Simulation summary

crystal & system & theory & remark & result \\
\hline
amorphous mixed oxide of indium, gallium and zinc in the atomic proportions 5:1:6 & In atom (bonded to 5 O; 2.82 Å from the defect) at an O vacancy holding one H (charge +1; as H on metal; the missing O was bonded to 3 In and 1 Ga; nearest metals Ga at 1.7 Å, In at 2.4 Å, In at 2.4 Å, In at 2.8 Å and Zn at 3.5 Å) & HSE06 on r²SCAN geometries & such values missed their lab check, which had only other elements; a learned potential made the glass & ¹¹⁵In quadrupole coupling C_Q (eQV_zz/h) 273 MHz \\
amorphous mixed oxide of indium, gallium and zinc in the atomic proportions 1:1:2 & In atom (bonded to 6 O; 3.69 Å from the defect) at an O vacancy holding one H (charge +1; as H on metal; the missing O was bonded to 1 In, 1 Ga and 2 Zn; nearest metals Ga at 1.8 Å, Zn at 2.2 Å, In at 2.5 Å, Zn at 2.9 Å and Ga at 3.2 Å) & HSE06 on r²SCAN geometries & such values missed their lab check, which had only other elements; a learned potential made the glass & ¹¹⁵In quadrupole coupling C_Q (eQV_zz/h) -175 MHz \\
amorphous mixed oxide of indium, gallium and zinc in the atomic proportions 3:2:1 & In atom (bonded to 5 O; 3.97 Å from the defect) at interstitial H (charge -1; as a hydroxyl; nearest metals Ga at 2.4 Å, In at 2.8 Å, In at 3.0 Å, In at 3.2 Å and Ga at 3.2 Å) & HSE06 on r²SCAN geometries & such values missed their lab check, which had only other elements; a learned potential made the glass; it may ionize in a larger cell; metals trap two of the electrons, and in HSE06 such forms are almost never as stable as charge +1; includes a lasting rearrangement of the glass & ¹¹⁵In quadrupole coupling C_Q (eQV_zz/h) 232 MHz \\
amorphous In-Ga oxide (In:Ga = 3:1) & In atom (bonded to 5 O; to 6 O without the defect; 3.92 Å from the defect) at an O vacancy holding one H (charge -1; as H on metal; the missing O was bonded to 2 In and 2 Ga; nearest metals Ga at 1.8 Å, In at 2.3 Å, In at 2.6 Å, Ga at 3.4 Å and Ga at 3.5 Å) & DFT (r2SCAN) & such values missed their lab check, which had only other elements; a learned potential made the glass; the structure isn't a minimum in HSE06; it may ionize in a larger cell; metals trap two of the electrons, and in HSE06 such forms are almost never as stable as charge +1; includes a lasting rearrangement of the glass & ¹¹⁵In quadrupole coupling C_Q (eQV_zz/h) 290 MHz; quadrupole asymmetry parameter η 0.31 \\
amorphous mixed oxide of indium, gallium and zinc in the atomic proportions 10:1:1 & In atom (with a share of the trapped electrons; neighbours O at 2.15, 2.21, 2.27, 2.36 and 2.36 Å; nearest metal In at 2.74 Å; 2.72 Å from the defect) at interstitial H (charge -1; as a hydroxyl; nearest metals Ga at 2.4 Å, In at 2.6 Å, In at 2.7 Å, In at 2.7 Å and In at 3.2 Å) & HSE06 on r²SCAN geometries & such values missed their lab check, which had only other elements; a learned potential made the glass; metals trap two of the electrons, and in HSE06 such forms are almost never as stable as charge +1; includes a lasting rearrangement of the glass & ¹¹⁵In quadrupole coupling C_Q (eQV_zz/h) 195 MHz; quadrupole asymmetry parameter η 0.50 \\
amorphous ternary oxide containing indium and zinc in a mole ratio of 1 to 1 & In atom (bonded to 6 O at 2.08 to 2.47 Å), undefected host, quenched structure no. 5 & DFT (r2SCAN) & such values missed their lab check, which had only other elements; a learned potential made the glass & ¹¹⁵In quadrupole coupling C_Q (eQV_zz/h) 232 MHz; quadrupole asymmetry parameter η 0.84 \\
amorphous mixed oxide of indium, gallium and zinc in the atomic proportions 2:3:1 & In atom (bonded to 5 O; to 4 O without the defect; 2.74 Å from the defect) at an O vacancy (charge +2; the missing O was bonded to 3 In; nearest metals In at 2.2 Å, In at 2.4 Å, In at 2.7 Å, Ga at 2.8 Å and Zn at 3.3 Å) & DFT (r2SCAN) & such values missed their lab check, which had only other elements; a learned potential made the glass & ¹¹⁵In quadrupole coupling C_Q (eQV_zz/h) -263 MHz; quadrupole asymmetry parameter η 0.70 \\
amorphous ternary oxide containing indium and zinc in a mole ratio of 5 to 1 & In atom (bonded to 6 O at 2.12 to 2.32 Å), undefected host, quenched structure no. 5 & HSE06 on r²SCAN geometries & such values missed their lab check, which had only other elements; a learned potential made the glass & ¹¹⁵In quadrupole coupling C_Q (eQV_zz/h) -152 MHz \\
amorphous ternary oxide containing indium and gallium in a mole ratio of 1 to 5 & In atom (with a share of the trapped electrons; neighbours O at 2.10, 2.12, 2.15 and 2.24 Å; nearest metal Ga at 2.62 Å; 5.06 Å from the defect) at interstitial H (charge -1; as a hydroxyl; nearest metals In at 2.5 Å, Ga at 2.6 Å, Ga at 2.6 Å, In at 3.0 Å and Ga at 3.2 Å) & LAK on r²SCAN geometries & such values missed their lab check, which had only other elements; a learned potential made the glass; metals trap two of the electrons, and in HSE06 such forms are almost never as stable as charge +1 & ¹¹⁵In quadrupole coupling C_Q (eQV_zz/h) -290 MHz; quadrupole asymmetry parameter η 0.81 \\
amorphous ternary oxide containing indium and gallium in a mole ratio of 1 to 1 & In atom (bonded to 6 O at 2.10 to 2.25 Å), undefected host, quenched structure no. 7 & HSE06 on r²SCAN geometries & such values missed their lab check, which had only other elements; a learned potential made the glass & ¹¹⁵In quadrupole coupling C_Q (eQV_zz/h) 64 MHz \\
amorphous In-Zn oxide (In:Zn = 2:1) & In atom (with a share of the trapped electrons; neighbours O at 2.12, 2.14, 2.21, 2.21 and 2.38 Å; nearest metal In at 2.81 Å; 4.39 Å from the defect) at interstitial H (charge -1; as a hydroxyl; nearest metals In at 2.4 Å, In at 2.5 Å, In at 2.6 Å, Zn at 2.6 Å and In at 2.9 Å) & DFT (r2SCAN) & such values missed their lab check, which had only other elements; a learned potential made the glass; the structure isn't a minimum in HSE06; it may ionize in a larger cell; metals trap two of the electrons, and in HSE06 such forms are almost never as stable as charge +1; includes a lasting rearrangement of the glass & ¹¹⁵In quadrupole coupling C_Q (eQV_zz/h) 122 MHz; quadrupole asymmetry parameter η 0.15 \\
amorphous In-Ga-Zn oxide (In:Ga:Zn = 2:1:3) & In atom (bonded to 5 O; to 6 O without the defect; 2.44 Å from the defect) at an O vacancy (charge +2; the missing O was bonded to 2 In and 2 Zn; nearest metals In at 2.4 Å, In at 2.4 Å, Zn at 2.6 Å, Zn at 3.4 Å and Zn at 3.5 Å) & LAK on r²SCAN geometries & such values missed their lab check, which had only other elements; a learned potential made the glass & ¹¹⁵In quadrupole coupling C_Q (eQV_zz/h) 234 MHz \\
amorphous mixed oxide of indium, gallium and zinc in the atomic proportions 3:1:1 & In atom (bonded to 5 O; 2.93 Å from the defect) at an O vacancy (charge +2; the missing O was bonded to 3 In and 1 Zn; nearest metals In at 2.5 Å, In at 2.6 Å, Zn at 2.7 Å, In at 2.9 Å and In at 3.4 Å) & HSE06 on r²SCAN geometries & such values missed their lab check, which had only other elements; a learned potential made the glass & ¹¹⁵In quadrupole coupling C_Q (eQV_zz/h) 395 MHz \\
amorphous mixed oxide of indium, gallium and zinc in the atomic proportions 3:1:2 & In atom (bonded to 5 O and 1 H; to 6 O without the defect; 2.18 Å from the defect) at interstitial H (charge -1; as H on metal; nearest metals Zn at 1.7 Å, In at 1.9 Å, In at 2.2 Å, In at 2.8 Å and In at 3.2 Å) & HSE06 on r²SCAN geometries & such values missed their lab check, which had only other elements; a learned potential made the glass; usually not the lowest form at this charge & ¹¹⁵In quadrupole coupling C_Q (eQV_zz/h) 306 MHz \\
amorphous In-Ga oxide (In:Ga = 2:1) & In atom (bonded to 5 O; to 6 O without the defect; 2.60 Å from the defect) at an O vacancy holding one H (charge -1; as H on metal; the missing O was bonded to 2 In and 1 Ga; nearest metals Ga at 1.5 Å, In at 2.0 Å, In at 2.6 Å, In at 3.2 Å and Ga at 3.2 Å) & LAK on r²SCAN geometries & such values missed their lab check, which had only other elements; a learned potential made the glass; it may ionize in a larger cell; metals trap two of the electrons, and in HSE06 such forms are almost never as stable as charge +1; the sign means little, as η is near 1 & ¹¹⁵In quadrupole coupling C_Q (eQV_zz/h) -174 MHz \\
amorphous In-Zn oxide (In:Zn = 1:2) & In atom (bonded to 5 O at 2.11 to 2.19 Å), defect-free, quenched sample 7 & HSE06 on r²SCAN geometries & such values missed their lab check, which had only other elements; a learned potential made the glass & ¹¹⁵In quadrupole coupling C_Q (eQV_zz/h) 177 MHz \\
amorphous ternary oxide containing indium and zinc in a mole ratio of 1 to 5 & In atom (bonded to 5 O; to 6 O without the defect; 2.29 Å from the defect) at an O vacancy (charge 0; the missing O was bonded to 2 In and 2 Zn; nearest metals Zn at 1.7 Å, In at 1.9 Å, In at 2.3 Å, Zn at 2.3 Å and Zn at 2.9 Å) & DFT (r2SCAN) & such values missed their lab check, which had only other elements; a learned potential made the glass; it may ionize in a larger cell & ¹¹⁵In quadrupole coupling C_Q (eQV_zz/h) 145 MHz; quadrupole asymmetry parameter η 0.84 \\
amorphous ternary oxide containing indium and gallium in a mole ratio of 1 to 2 & In atom (bonded to 5 O; 3.99 Å from the defect) at interstitial H (charge -1; as a hydroxyl; nearest metals Ga at 2.4 Å, Ga at 2.5 Å, Ga at 2.5 Å, In at 2.9 Å and Ga at 3.2 Å) & HSE06 on r²SCAN geometries & such values missed their lab check, which had only other elements; a learned potential made the glass; metals trap two of the electrons, and in HSE06 such forms are almost never as stable as charge +1 & ¹¹⁵In quadrupole coupling C_Q (eQV_zz/h) -347 MHz \\
amorphous mixed oxide of indium, gallium and zinc in the atomic proportions 5:1:3 & In atom (bonded to 5 O; to 6 O without the defect; 3.08 Å from the defect) at interstitial H (charge +1; as a hydroxyl; nearest metals Zn at 2.3 Å, Zn at 2.4 Å, Zn at 2.6 Å, In at 2.8 Å and Zn at 3.0 Å) & HSE06 on r²SCAN geometries & such values missed their lab check, which had only other elements; a learned potential made the glass & ¹¹⁵In quadrupole coupling C_Q (eQV_zz/h) -244 MHz \\
amorphous mixed oxide of indium, gallium and zinc in the atomic proportions 2:1:2 & In atom (bonded to 5 O; 3.92 Å from the defect) at an O vacancy holding one H (charge +1; as H on metal; the missing O was bonded to 2 In and 1 Zn; nearest metals In at 2.1 Å, Zn at 2.5 Å, Zn at 2.6 Å, In at 2.7 Å and Zn at 3.2 Å) & HSE06 on r²SCAN geometries & such values missed their lab check, which had only other elements; a learned potential made the glass & ¹¹⁵In quadrupole coupling C_Q (eQV_zz/h) 282 MHz \\
amorphous mixed oxide of indium, gallium and zinc in the atomic proportions 4:1:1 & In atom (bonded to 5 O; 3.88 Å from the defect) at an O vacancy holding one H (charge -1; as H on metal; the missing O was bonded to 3 In and 1 Zn; nearest metals In at 1.9 Å, Zn at 2.2 Å, In at 2.3 Å, In at 2.5 Å and Ga at 3.2 Å) & HSE06 on r²SCAN geometries & such values missed their lab check, which had only other elements; a learned potential made the glass; it may ionize in a larger cell; metals trap two of the electrons, and in HSE06 such forms are almost never as stable as charge +1 & ¹¹⁵In quadrupole coupling C_Q (eQV_zz/h) 191 MHz \\
amorphous mixed oxide of indium, gallium and zinc in the atomic proportions 1:3:2 & In atom (bonded to 5 O; 2.67 Å from the defect) at interstitial H (charge +1; as a hydroxyl; nearest metals Zn at 2.5 Å, Zn at 2.5 Å, In at 2.6 Å, In at 2.7 Å and In at 2.8 Å) & DFT (r2SCAN) & such values missed their lab check, which had only other elements; a learned potential made the glass & ¹¹⁵In quadrupole coupling C_Q (eQV_zz/h) -233 MHz; quadrupole asymmetry parameter η 0.38 \\